Computed values

Compound & Method & Remark & Grain boundary energy [J/m²] \\
\hline
Σ9 (114)[1-10] symmetric tilt grain boundary in CsCl-type NiAl & DFT-PBEsol & not checked against measurements & 1.042 \\